Q: What does r2SCAN give for a (111) slab of Zr3Zn3N (space group Fd-3m) (Zn3N termination above Zn)?
A: The vacuum work function is 4.40 eV.

Task: estimate the HSE06 result for an Al-for-Mg substitution in Mg2CdZnO4 (space group I-42m) (remark: further charges may be stable).
Answer: (+/0) charge transition level above the VBM 2.92 eV and (+/0) charge transition level below the CBM 0.07 eV

Task: estimate the r2SCAN result for a (100) slab of skutterudite BaPt4Ge12 (BaGe4 termination above 4 Ge).
Answer: vacuum work function 3.65 eV

Q: What does r2SCAN give for the complex formed by a C-for-As substitution and an As vacancy in AlAs?
A: The metastable (2+/+) charge transition level above the VBM is 0.45 eV, the metastable (+/0) charge transition level above the VBM is 0.28 eV, the metastable (0/-) charge transition level above the VBM is 1.49 eV and the metastable (-/2-) charge transition level above the VBM is 1.54 eV.

Q: What does r2SCAN give for a (10-10) slab of Gd2CBr (space group P63/mmc) (Br (out of Gd2Br) termination above 2 Gd (out of Gd2Br) and 2 C)?
A: The displacement of surface bromine atoms away from the middle of the slab is 0.15 angstrom.

Task: estimate the r2SCAN+rVV10 with HSE06 band edges result for an O-for-P substitution in Ba2GeP2 (space group P21/c) (site 4e at 0.24 0.6 0.66).
Answer: (+/-) charge transition level above the VBM 0.50 eV and (+/-) charge transition level below the CBM 0.44 eV

Q: What does HSE06 on a learned potential's paths give for V_Te migration in SnTe (space group Pnma) (ion charge: -2, path: the easiest)?
A: The migration energy is 0.51 eV.

Task: estimate the r2SCAN result for a (001) slab of UPd2Ge2 (space group I4/mmm) (a half layer of U termination above Ge).
Answer: displacement of surface uranium atoms away from the middle of the slab -0.43 angstrom

Task: estimate the r2SCAN result for a random solid solution of Co(Sn0.75Zr0.25)2 (space group I4/mcm).
Answer: energy of mixing -120.8 meV/atom, regular-solution interaction parameter -0.966 eV per shared site, mass density 8.61 g/cc and deviation from Vegard's law, (V − V_Vegard)/V_Vegard -0.5 %

Q: What does r2SCAN+U give for a (010) slab of wilhelmkleinite (ZnFe2(AsO4)2(OH)2) (O termination above FeAsO3H, from the bulk band edges)?
A: The electron affinity (EA) is 5.40 eV.

Q: What does r2SCAN give for migration of the Ni interstitial in Sc2O3 (bixbyite, neutral) (remark: this method missed its lab check)?
A: The migration energy for three-dimensional diffusion is 0.81 eV.

Task: estimate the r2SCAN with HSE06 band edges result for a Cr-for-Ga substitution in Ga4SnO7 (space group Pmn21) (site 4b at 0.24 0.68 0.02) (remark: further charges may be stable).
Answer: unpaired electron count at charge +2 1, unpaired electron count at charge +1 2, unpaired electron count at charge 0 3 and unpaired electron count at charge -1 4

Task: estimate the r2SCAN result for HfZrN2 (space group P63/mmc).
Answer: DOS at E_F with SOC 0.06 per eV per atom and cohesive energy E_c including the spin-orbit interaction 7.26 eV atom⁻¹

Q: What does r2SCAN give for migration of the H interstitial in GaP (-1 charge state)?
A: The migration barrier in all three dimensions is 0.96 eV.

Q: What does r2SCAN with HSE06 band edges give for a C-for-O substitution in Ta2O5 (space group Cm) (site 4b at 0.43 0.27 0.38)?
A: The (-/2-) charge transition level above the VBM is 3.02 eV and the (-/2-) charge transition level below the CBM is 1.62 eV.

Task: estimate the r2SCAN with HSE06 band edges result for interstitial Li in zircon-type ScPO4 (in the growth that favours it most) (remark: further charges may be stable).
Answer: defect formation energy ΔH_D,q (q = +1, E_F = E_V) -2.71 eV and defect formation energy ΔH_D,q (q = 0, E_F = E_V) 2.73 eV